Hf8Ti16TlC16S12 in P-6m2, no. 187 was studied in DFT (r2SCAN), where its magnetic moment per atom equals 0.00 μ_B/atom.
TlDyP2Se6 in P2_1, no. 4 was studied in r2SCAN+rVV10 (remark: 4f moments left out), where its magnetic moment per atom equals 0.00 μ_B/atom.